Relaxed structures from a DFT study of an N vacancy near the interface of HfO2 on GaN(0001)

They can include metastable forms and reference structures, such as a clean host or a free molecule. Learned potentials proposed many of the starting structures, and made any amorphous part.

A periodic cell (Ga75H4Hf36N74O73, net moment 1 μB), relaxed in r2SCAN:
262
Lattice="11.4785 0 0 -0.4415 11.47 0 0.3635 -0.1144 23.3649" pbc="T T T"
N 6.725 0.488 0.062
N 8.945 2.661 0.084
N 5.771 3.499 0.069
N 2.567 4.041 0.06
N 10.92 4.754 0.113
N 10.334 7.912 0.132
N 1.001 10.351 0.105
N 0.585 1.714 0.165
N 4.73 6.511 0.185
N 7.019 8.689 0.219
N 4.174 9.467 0.18
N 7.977 5.72 0.288
N 9.338 10.988 0.301
N 3.68 1.079 0.364
Ga 4.353 4.659 0.733
Ga 1.211 5.321 0.727
Ga 8.858 9.122 0.721
Ga 8.487 0.908 0.775
Ga 5.408 1.726 0.839
Ga 10.715 2.976 0.828
Ga 7.549 3.86 0.778
Ga 9.824 6.158 0.826
Ga 0.669 8.513 0.751
Ga 5.862 10.153 0.838
Ga 2.806 10.702 0.761
Ga 0.11 0.024 0.948
Ga 2.251 2.277 0.912
Ga 3.361 7.795 0.925
Ga 6.594 6.932 0.966
N 8.469 0.818 2.742
N 4.433 4.637 2.724
N 1.346 5.392 2.715
N 0.504 8.46 2.746
N 8.883 9.193 2.72
N 5.385 1.607 2.781
N 2.268 2.328 2.836
N 10.673 3.065 2.795
N 7.571 3.872 2.752
N 9.768 6.156 2.781
N 3.562 7.701 2.85
N 5.821 10.037 2.79
N 2.728 10.739 2.753
N 0.067 0.015 2.854
N 6.651 6.913 2.861
Ga 6.711 0.335 3.421
Ga 3.617 1.048 3.401
Ga 8.897 2.591 3.41
Ga 5.791 3.396 3.393
Ga 2.683 4.133 3.397
Ga 11.081 4.864 3.407
Ga 8.012 5.642 3.432
Ga 4.869 6.402 3.426
Ga 1.785 7.166 3.42
Ga 10.215 7.948 3.387
Ga 7.128 8.727 3.409
Ga 4.052 9.492 3.417
Ga 0.978 10.214 3.428
Ga 9.314 10.97 3.402
Ga 0.5 1.809 3.463
N 5.801 3.355 5.348
N 6.701 0.285 5.364
N 3.603 1.038 5.352
N 0.494 1.804 5.402
N 8.896 2.57 5.373
N 2.696 4.115 5.357
N 11.089 4.862 5.372
N 8.008 5.636 5.383
N 4.904 6.401 5.376
N 1.805 7.152 5.377
N 10.209 7.928 5.359
N 7.129 8.695 5.367
N 4.045 9.457 5.371
N 0.95 10.209 5.382
N 9.325 10.97 5.36
Ga 11.531 0.011 6.004
Ga 8.461 0.779 6.013
Ga 5.372 1.556 5.97
Ga 2.274 2.313 5.978
Ga 10.656 3.085 6.034
Ga 7.571 3.847 5.998
Ga 4.47 4.618 5.987
Ga 1.369 5.373 6.02
Ga 9.776 6.147 6.016
Ga 6.674 6.915 6.008
Ga 3.577 7.674 6.001
Ga 0.486 8.427 6.02
Ga 8.888 9.193 6.025
Ga 5.808 9.967 6.005
Ga 2.719 10.724 6.001
N 5.382 1.522 7.909
N 2.276 2.295 7.923
N 7.585 3.826 7.949
N 4.487 4.599 7.93
N 2.712 10.705 7.946
N 11.531 0.011 7.957
N 8.463 0.75 7.967
N 10.667 3.075 8.008
N 1.374 5.357 7.984
N 9.773 6.129 7.98
N 6.675 6.904 7.972
N 3.574 7.656 7.962
N 0.478 8.409 7.979
N 8.889 9.184 7.985
N 5.801 9.942 7.953
Ga 3.617 1.027 8.538
Ga 5.806 3.301 8.533
Ga 2.727 4.071 8.544
Ga 6.688 0.245 8.594
Ga 0.53 1.778 8.601
Ga 8.89 2.528 8.589
Ga 7.999 5.62 8.591
Ga 4.902 6.383 8.592
Ga 1.813 7.146 8.608
Ga 7.122 8.691 8.641
Ga 4.042 9.437 8.597
Ga 0.936 10.207 8.568
Ga 9.347 10.955 8.648
Ga 11.087 4.871 8.651
Ga 10.188 7.906 8.656
N 6.694 0.217 10.54
N 3.641 1.017 10.46
N 5.816 3.267 10.456
N 2.767 4.042 10.476
N 7.977 5.596 10.543
N 0.932 10.201 10.503
N 0.564 1.775 10.577
N 8.892 2.488 10.559
N 4.876 6.37 10.557
N 1.792 7.123 10.588
N 10.176 7.888 10.618
N 7.112 8.696 10.594
N 4.028 9.428 10.552
N 9.371 10.946 10.613
N 11.096 4.867 10.665
Ga 2.372 2.276 11.132
Ga 10.668 3.036 11.09
Ga 7.55 3.788 11.062
Ga 4.528 4.542 11.114
Ga 1.468 5.28 11.128
Ga 6.665 6.908 11.139
Ga 0.462 8.451 11.129
Ga 2.704 10.727 11.082
Ga 8.433 0.676 11.189
Ga 5.389 1.51 11.167
Ga 3.559 7.666 11.186
Ga 11.576 -0.018 11.252
Ga 9.692 6.129 11.326
Ga 5.765 9.955 11.282
Ga 8.872 9.171 11.359
O 10.591 2.777 12.937
O 7.53 3.651 12.929
O 4.835 4.217 12.929
O 2.086 5.234 12.926
H 8.851 9.251 12.909
O 2.513 11 12.87
O 5.349 1.292 12.966
O 2.521 2.369 13.02
O 6.419 6.893 12.978
O 0.62 8.589 13.002
O 0.34 0.046 13.121
O 8.29 0.583 13.117
O 9.232 6.212 13.107
O 3.379 7.849 13.069
O 5.631 9.922 13.142
Hf 8.816 2.429 13.929
Hf 1.532 6.991 13.879
Hf 0.696 1.89 13.98
Hf 6.468 5.099 14.067
Hf 3.928 0.794 14.179
Hf 5.128 8.018 14.169
Hf 3.369 4.289 14.322
Hf 1.242 10.153 14.334
O 4.728 6.018 14.606
O 11.449 5.92 14.67
Hf 6.885 11.025 14.666
Hf 9.459 6.125 15.043
O 6.82 8.947 14.964
O 8.967 4.064 15.087
O 1.885 0.774 15.156
O 1.525 3.364 15.164
O 3.087 10.405 15.172
O 10.462 1.758 15.342
O 2.432 5.833 15.397
O 3.988 2.497 15.48
O 1.498 8.222 15.465
O 5.567 0.355 15.55
O 7.769 1.67 15.562
O 7.458 6.315 15.602
O 6.057 4.055 15.736
O -0.136 10.098 15.791
O 8.537 10.63 15.883
O 4.308 8.337 16.096
Hf 0.712 4.857 16.319
O 9.702 7.856 16.295
Hf 10.697 0.097 16.652
Hf 5.998 2.195 16.687
Hf 7.806 8.721 16.66
Hf 9.367 3.08 16.939
O 10.053 5.167 16.896
Hf 2.987 7.077 16.942
Hf 4.171 10.327 16.872
Hf 2.47 2.154 17.051
O 6.221 10.119 17.106
Hf 0.051 8.537 17.202
O 4.633 5.752 17.258
O 2.413 4.284 17.402
Hf 6.642 5.419 17.388
O 0.769 6.531 17.441
O 11.47 3.365 17.451
O 0.859 1.02 17.574
O 7.527 3.444 17.605
O 3.563 0.481 17.708
O 6.768 7.459 17.919
O 2.078 8.854 17.857
O 9.781 1.356 18.032
O 4.439 2.807 18.124
O 10.584 10.129 18.172
O 6.134 0.875 18.336
O 8.151 9.462 18.672
Hf 3.811 4.721 18.819
O 8.476 5.916 18.804
Hf 10.42 5.696 18.852
O 4.418 9.717 18.852
O 3.091 6.695 18.985
Hf 11.505 2.156 19.142
Hf 6.354 10.507 19.136
O 5.889 4.874 19.242
O 10.818 7.669 19.155
O 2.113 2.591 19.317
O 10.111 3.728 19.5
Hf 4.347 1.158 19.58
Hf 2.876 8.718 19.731
Hf 7.718 7.549 19.779
Hf 9.643 10.352 19.931
O 11.369 0.482 20.313
O 8.37 0.066 20.408
O 2.305 10.506 20.359
O 6.367 8.931 20.512
O 5.704 0.019 20.708
O 5.578 2.46 20.677
O 1.558 5.021 20.709
O 9.06 8.567 20.917
O 4.015 4.619 20.977
O 10.14 5.842 21.04
Hf 6.17 4.361 21.141
O 1.482 7.713 21.123
O 4.028 7.72 21.144
O 11.625 2.82 21.224
O 7.965 3.34 21.212
O 11.162 9.766 21.239
O 2.977 1.368 21.289
O 6.829 6.425 21.276
Hf 10.934 7.752 21.323
Hf 7.114 1.262 21.433
Hf 2.091 3.201 21.442
Hf 1.021 11.295 21.547
Hf 9.97 3.887 21.598
Hf 2.761 6.223 21.683
Hf 5.704 8.071 22.165
H 3.97 1.039 22.708
H 8.237 5.823 22.658
H 9.784 10.896 22.653

A periodic cell (Ga75H4Hf36N74O73, net moment 1 μB), relaxed in r2SCAN:
262
Lattice="11.4785 0 0 -0.4415 11.47 0 0.3635 -0.1144 23.3649" pbc="T T T"
N 6.72 0.461 0.07
N 8.959 2.632 0.075
N 5.778 3.445 0.062
N 2.586 3.94 0.105
N 10.94 4.729 0.101
N 10.323 7.896 0.122
N 0.995 10.319 0.094
N 0.564 1.623 0.17
N 4.771 6.472 0.162
N 7.006 8.664 0.21
N 4.177 9.425 0.198
N 7.987 5.69 0.276
N 9.325 10.949 0.313
N 3.685 1.019 0.386
Ga 1.268 5.316 0.613
Ga 4.356 4.622 0.71
Ga 0.668 8.482 0.745
Ga 8.836 9.095 0.73
Ga 8.484 0.881 0.772
Ga 10.735 2.94 0.82
Ga 7.552 3.829 0.768
Ga 9.836 6.132 0.815
Ga 5.855 10.124 0.843
Ga 2.804 10.65 0.766
Ga 5.404 1.686 0.86
Ga 2.239 2.205 0.916
Ga 3.379 7.732 0.891
Ga 6.591 6.902 0.956
Ga -0.349 11.425 0.981
N 8.47 0.795 2.742
N 7.574 3.846 2.743
N 4.441 4.609 2.71
N 1.359 5.375 2.656
N 0.503 8.435 2.74
N 8.879 9.165 2.724
N 5.384 1.579 2.796
N 2.261 2.288 2.841
N 10.68 3.038 2.783
N 9.773 6.131 2.768
N 3.566 7.668 2.83
N 5.824 10.012 2.796
N 2.724 10.706 2.759
N 6.656 6.887 2.854
N -0.379 11.448 2.877
Ga 6.713 0.31 3.425
Ga 3.614 1.016 3.406
Ga 8.902 2.569 3.403
Ga 5.793 3.373 3.389
Ga 2.681 4.108 3.363
Ga 11.102 4.844 3.373
Ga 8.018 5.617 3.422
Ga 4.871 6.372 3.415
Ga 1.79 7.135 3.397
Ga 10.217 7.922 3.383
Ga 7.125 8.697 3.411
Ga 4.053 9.457 3.408
Ga 0.98 10.18 3.438
Ga 9.306 10.942 3.41
Ga 0.498 1.779 3.467
N 5.802 3.338 5.345
N 2.696 4.096 5.337
N 6.703 0.266 5.368
N 3.602 1.017 5.357
N 0.492 1.784 5.404
N 8.898 2.553 5.368
N 11.095 4.845 5.351
N 8.011 5.618 5.375
N 4.905 6.381 5.368
N 1.806 7.132 5.362
N 10.21 7.909 5.355
N 7.129 8.674 5.368
N 4.045 9.434 5.366
N 0.95 10.187 5.389
N 9.322 10.949 5.366
Ga 11.531 -0.009 6.004
Ga 8.463 0.764 6.013
Ga 5.372 1.539 5.967
Ga 2.274 2.299 5.971
Ga 10.658 3.073 6.025
Ga 7.572 3.83 5.992
Ga 4.466 4.599 5.978
Ga 1.372 5.354 6.007
Ga 9.78 6.126 6.005
Ga 6.674 6.893 6.003
Ga 3.577 7.653 5.993
Ga 0.488 8.403 6.016
Ga 8.888 9.172 6.025
Ga 5.807 9.947 6.001
Ga 2.721 10.703 6
N 5.382 1.512 7.908
N 2.276 2.288 7.92
N 7.583 3.816 7.945
N 4.482 4.588 7.925
N 2.712 10.693 7.947
N 11.531 0 7.957
N 8.466 0.741 7.967
N 10.668 3.067 8.003
N 1.375 5.347 7.976
N 9.774 6.117 7.974
N 6.673 6.89 7.968
N 3.573 7.643 7.959
N 0.479 8.396 7.978
N 8.89 9.171 7.985
N 5.801 9.929 7.951
Ga 3.615 1.018 8.531
Ga 5.803 3.294 8.528
Ga 2.725 4.064 8.545
Ga 6.689 0.234 8.584
Ga 0.529 1.768 8.594
Ga 8.89 2.522 8.584
Ga 11.089 4.863 8.646
Ga 7.999 5.61 8.586
Ga 4.9 6.371 8.589
Ga 1.814 7.135 8.607
Ga 7.122 8.678 8.636
Ga 4.041 9.425 8.593
Ga 0.935 10.194 8.567
Ga 9.348 10.944 8.645
Ga 10.19 7.894 8.654
N 6.696 0.212 10.53
N 3.638 1.014 10.455
N 5.812 3.268 10.454
N 2.762 4.043 10.482
N 7.974 5.595 10.54
N 0.929 10.197 10.503
N 0.561 1.77 10.573
N 8.89 2.491 10.556
N 4.873 6.365 10.559
N 1.792 7.122 10.592
N 10.177 7.885 10.62
N 7.111 8.689 10.591
N 4.027 9.423 10.55
N 9.371 10.941 10.611
N 11.098 4.866 10.663
Ga 5.391 1.504 11.149
Ga 2.368 2.273 11.126
Ga 10.669 3.035 11.082
Ga 7.546 3.789 11.059
Ga 4.524 4.538 11.12
Ga 1.467 5.283 11.142
Ga 6.661 6.904 11.142
Ga 0.462 8.449 11.134
Ga 2.701 10.724 11.076
Ga 8.436 0.678 11.175
Ga 3.558 7.664 11.189
Ga 11.575 -0.02 11.256
Ga 9.691 6.126 11.321
Ga 5.766 9.951 11.271
Ga 8.87 9.168 11.355
O 5.363 1.292 12.949
O 10.595 2.792 12.933
O 7.52 3.666 12.929
O 4.821 4.231 12.942
O 2.078 5.255 12.949
H 8.84 9.255 12.907
O 2.498 11.014 12.861
O 2.513 2.372 13.016
O 6.403 6.9 12.985
O 0.623 8.605 13.012
O 0.331 0.059 13.129
O 8.301 0.603 13.101
O 9.227 6.218 13.1
O 3.376 7.862 13.075
O 5.64 9.929 13.131
Hf 8.818 2.454 13.921
Hf 1.533 7.019 13.906
Hf 0.695 1.908 13.978
Hf 6.462 5.108 14.08
Hf 3.93 0.809 14.15
Hf 5.116 8.025 14.18
Hf 3.364 4.322 14.341
Hf 1.237 10.174 14.346
O 4.717 6.032 14.621
Hf 6.892 11.046 14.628
O 11.439 5.956 14.686
Hf 9.437 6.152 15.039
O 6.795 8.972 14.975
O 8.958 4.084 15.082
O 3.104 10.417 15.147
O 1.891 0.788 15.153
O 1.5 3.39 15.169
O 10.464 1.796 15.352
O 3.991 2.51 15.445
O 2.426 5.874 15.438
O 5.585 0.37 15.526
O 7.774 1.692 15.548
O 1.478 8.251 15.495
O 7.438 6.322 15.6
O 6.033 4.083 15.758
O -0.142 10.129 15.809
O 8.536 10.661 15.866
O 4.281 8.35 16.126
Hf 0.696 4.894 16.327
O 9.687 7.897 16.263
Hf 10.684 0.133 16.657
Hf 6.004 2.206 16.687
Hf 7.801 8.764 16.659
Hf 4.211 10.37 16.835
Hf 9.356 3.102 16.937
O 10.013 5.215 16.89
Hf 2.497 2.145 17.012
Hf 2.968 7.11 17.008
O 6.238 10.135 17.129
Hf -0.002 8.557 17.212
O 4.581 5.784 17.304
O 2.395 4.266 17.382
Hf 6.617 5.43 17.418
O 0.842 1.097 17.548
O 11.419 3.467 17.524
O 0.755 6.547 17.498
O 7.517 3.446 17.603
O 3.562 0.478 17.656
O 6.807 7.467 17.917
O 2.012 8.861 17.909
O 9.794 1.389 18.044
O 4.45 2.82 18.078
O 10.6 10.18 18.193
O 6.092 0.881 18.329
O 8.165 9.504 18.674
Hf 3.753 4.667 18.82
O 8.436 5.845 18.844
O 4.398 9.791 18.831
Hf 10.408 5.658 18.867
O 3.138 6.751 19.108
O 10.59 7.669 19.122
Hf 11.555 2.208 19.16
O 5.839 4.855 19.244
Hf 6.352 10.537 19.158
O 2.246 2.473 19.282
Hf 4.28 1.162 19.572
O 10.096 3.7 19.569
Hf 7.79 7.572 19.75
Hf 2.845 8.929 19.736
Hf 9.627 10.429 19.939
O 1.662 4.944 20.291
O 2.287 10.718 20.323
O 8.33 0.109 20.407
O 11.316 0.576 20.361
O 6.366 8.91 20.467
O 5.671 0.032 20.72
O 5.54 2.476 20.662
O 1.355 7.789 20.949
O 3.996 4.636 21.016
O 9.022 8.672 20.976
Hf 6.178 4.372 21.135
O 10.178 5.85 21.061
O 0.26 2.911 21.238
O 7.951 3.356 21.228
O 6.841 6.441 21.231
O 3.95 7.914 21.185
O 11.167 9.838 21.216
Hf 2.685 6.336 21.282
Hf 10.845 7.816 21.327
O 2.971 1.442 21.383
Hf 2.215 3.283 21.446
Hf 7.066 1.288 21.455
Hf 1.411 -0.057 21.614
Hf 9.998 3.878 21.629
Hf 5.715 8.052 22.134
H 8.243 5.796 22.646
H 3.983 0.997 22.733
H 9.784 10.845 22.666

A periodic cell (Ga75H4Hf36N74O73, charge +1), relaxed in r2SCAN:
262
Lattice="11.4785 0 0 -0.4415 11.47 0 0.3635 -0.1144 23.3649" pbc="T T T"
N 6.719 0.462 0.073
N 8.926 2.653 0.088
N 5.755 3.473 0.074
N 4.79 6.472 0.124
N 10.315 7.902 0.095
N 1.002 10.317 0.107
N 0.592 1.666 0.15
N 2.565 4.049 0.185
N 10.939 4.764 0.216
N 7.01 8.676 0.19
N 4.153 9.404 0.196
N 3.659 1.057 0.315
N 7.987 5.697 0.269
N 9.337 10.978 0.3
Ga 4.356 4.65 0.747
Ga 0.598 8.5 0.749
Ga 8.843 9.116 0.7
Ga 2.804 10.669 0.75
Ga 8.48 0.891 0.79
Ga 5.391 1.699 0.835
Ga 10.701 2.949 0.833
Ga 7.529 3.845 0.79
Ga 1.22 5.272 0.825
Ga 9.814 6.166 0.847
Ga 5.84 10.118 0.839
Ga 2.254 2.256 0.933
Ga 6.598 6.915 0.949
Ga 3.412 7.69 0.877
Ga -0.334 11.449 0.97
N 8.466 0.801 2.746
N 4.439 4.625 2.733
N 0.506 8.445 2.732
N 8.883 9.177 2.703
N 2.73 10.722 2.741
N 5.376 1.587 2.773
N 2.265 2.3 2.849
N 10.673 3.038 2.798
N 7.569 3.858 2.756
N 1.345 5.381 2.768
N 9.76 6.151 2.794
N 6.649 6.9 2.844
N 3.555 7.671 2.813
N 5.821 10.015 2.785
N 0.065 -0.004 2.864
Ga 6.705 0.315 3.417
Ga 3.616 1.022 3.411
Ga 8.894 2.573 3.415
Ga 5.79 3.376 3.396
Ga 2.694 4.109 3.411
Ga 11.065 4.845 3.418
Ga 8.004 5.631 3.437
Ga 4.871 6.388 3.429
Ga 1.79 7.159 3.429
Ga 10.212 7.939 3.395
Ga 7.131 8.709 3.405
Ga 4.05 9.463 3.397
Ga 0.984 10.198 3.427
Ga 9.308 10.95 3.405
Ga 0.498 1.788 3.478
N 5.802 3.337 5.347
N 6.702 0.267 5.358
N 3.605 1.018 5.357
N 0.496 1.788 5.41
N 8.898 2.555 5.374
N 2.7 4.096 5.364
N 11.088 4.846 5.378
N 8.007 5.622 5.383
N 4.906 6.387 5.373
N 1.81 7.14 5.379
N 10.213 7.915 5.359
N 7.133 8.676 5.36
N 4.046 9.433 5.354
N 0.954 10.19 5.377
N 9.327 10.951 5.358
Ga 11.534 -0.009 6.002
Ga 8.463 0.762 6.008
Ga 5.376 1.538 5.969
Ga 2.277 2.295 5.984
Ga 10.657 3.068 6.038
Ga 7.572 3.831 5.997
Ga 4.474 4.603 5.99
Ga 1.372 5.358 6.019
Ga 9.776 6.133 6.016
Ga 6.675 6.9 6.01
Ga 3.581 7.657 6.007
Ga 0.49 8.411 6.023
Ga 8.889 9.177 6.026
Ga 5.809 9.946 5.994
Ga 2.725 10.701 5.996
N 5.391 1.506 7.906
N 2.283 2.281 7.928
N 7.587 3.811 7.947
N 4.49 4.586 7.931
N 5.807 9.921 7.944
N 2.72 10.684 7.94
N 11.538 -0.007 7.953
N 8.472 0.734 7.96
N 10.673 3.06 8.011
N 1.382 5.344 7.983
N 9.777 6.116 7.979
N 6.676 6.888 7.971
N 3.581 7.637 7.967
N 0.486 8.392 7.979
N 8.892 9.167 7.983
Ga 3.625 1.008 8.526
Ga 5.807 3.288 8.528
Ga 2.734 4.059 8.548
Ga 6.698 0.223 8.576
Ga 0.536 1.76 8.595
Ga 8.893 2.514 8.58
Ga 11.096 4.86 8.644
Ga 8.002 5.606 8.584
Ga 4.908 6.365 8.601
Ga 1.821 7.131 8.613
Ga 7.127 8.671 8.641
Ga 4.051 9.418 8.593
Ga 0.943 10.189 8.561
Ga 9.354 10.937 8.639
Ga 10.195 7.894 8.652
N 3.655 0.996 10.447
N 6.712 0.193 10.52
N 5.815 3.257 10.452
N 2.775 4.031 10.485
N 7.982 5.583 10.533
N 4.041 9.41 10.55
N 0.94 10.185 10.494
N 0.57 1.756 10.575
N 8.897 2.479 10.554
N 4.885 6.351 10.571
N 1.804 7.112 10.599
N 10.187 7.88 10.614
N 7.12 8.671 10.598
N 9.381 10.928 10.605
N 11.111 4.857 10.659
Ga 7.55 3.78 11.043
Ga 5.41 1.488 11.129
Ga 2.385 2.256 11.109
Ga 10.678 3.027 11.063
Ga 4.534 4.525 11.135
Ga 1.481 5.27 11.141
Ga 0.472 8.439 11.126
Ga 2.712 10.707 11.06
Ga 11.584 -0.038 11.243
Ga 8.447 0.663 11.164
Ga 6.674 6.885 11.155
Ga 3.573 7.652 11.193
Ga 9.702 6.116 11.297
Ga 5.778 9.937 11.272
Ga 8.879 9.157 11.354
O 2.516 10.979 12.85
O 5.423 1.252 12.929
O 10.603 2.787 12.92
O 7.506 3.64 12.908
O 2.112 5.246 12.946
H 8.848 9.256 12.908
O 2.543 2.313 12.995
O 4.835 4.209 12.961
O 6.418 6.851 13.002
O 0.639 8.596 13.003
O 0.348 0.024 13.121
O 8.327 0.585 13.097
O 9.228 6.227 13.068
O 3.404 7.844 13.086
O 5.666 9.902 13.136
Hf 0.709 1.884 13.921
Hf 8.824 2.449 13.88
Hf 1.55 7.007 13.886
Hf 3.984 0.761 14.102
Hf 6.483 5.064 14.113
Hf 5.144 7.986 14.189
Hf 1.254 10.15 14.333
Hf 3.384 4.308 14.359
O 4.736 6.002 14.65
Hf 6.932 11.008 14.615
O 11.44 5.947 14.651
O 8.888 4.102 15.025
Hf 9.432 6.179 15
O 6.825 8.952 14.981
O 1.475 3.389 15.071
O 3.125 10.399 15.142
O 1.913 0.79 15.156
O 10.48 1.805 15.341
O 4.048 2.448 15.388
O 2.429 5.883 15.424
O 5.632 0.319 15.529
O 7.788 1.701 15.544
O 1.464 8.249 15.485
O 7.437 6.332 15.633
O 6.005 4.067 15.812
O -0.106 10.163 15.812
O 8.57 10.663 15.89
O 4.291 8.308 16.142
O 9.72 7.909 16.247
Hf 0.699 4.864 16.267
Hf 10.699 0.154 16.672
Hf 6.065 2.162 16.688
Hf 7.814 8.719 16.68
O 9.978 5.24 16.802
Hf 4.246 10.318 16.823
Hf 2.555 2.023 16.867
Hf 9.342 3.1 16.872
Hf 2.977 7.046 17.022
O 6.277 10.09 17.147
O 2.476 4.118 17.184
Hf 0.03 8.551 17.17
O 4.564 5.784 17.366
Hf 6.617 5.431 17.454
O 0.779 6.501 17.459
O 0.887 1.224 17.619
O 7.53 3.421 17.599
O 11.329 3.575 17.562
O 3.546 0.365 17.672
O 2.081 8.804 17.918
O 9.801 1.426 18.018
O 6.817 7.468 17.98
O 4.324 2.615 18.147
O 10.691 10.19 18.183
O 6.169 0.868 18.343
O 8.261 9.478 18.663
Hf 3.73 4.469 18.774
Hf 10.367 5.629 18.772
O 8.404 5.813 18.756
O 4.446 9.883 18.871
O 10.635 7.63 19.092
Hf 11.533 2.34 19.207
O 5.798 4.699 19.23
O 2.95 6.477 19.159
Hf 6.461 10.504 19.151
O 1.897 3.31 19.492
Hf 4.387 0.948 19.623
O 10.063 3.779 19.621
Hf 7.903 7.531 19.795
Hf 2.836 9.035 19.753
Hf 9.717 10.432 19.929
O 11.429 0.587 20.296
O 8.424 0.113 20.399
O 2.427 10.821 20.375
O 6.498 8.904 20.47
O 5.55 2.382 20.732
O 5.797 -0.046 20.757
O 3.851 4.589 20.949
O 1.472 7.956 20.918
O 9.953 5.957 21.022
O 9.132 8.69 20.977
Hf 6.119 4.302 21.148
O 4.042 8.028 21.068
O 2.857 1.588 21.165
O 7.923 3.374 21.237
Hf 2.816 6.386 21.161
O 6.809 6.407 21.185
O 11.25 9.854 21.198
O 11.536 2.86 21.334
Hf 10.952 7.78 21.28
O 1.232 5.319 21.359
Hf 7.154 1.27 21.467
Hf 1.43 0.014 21.605
Hf 1.986 3.402 21.573
Hf 9.923 3.984 21.662
Hf 5.758 8.058 22.097
H 8.237 5.816 22.642
H 3.972 1.062 22.665
H 9.781 10.883 22.651
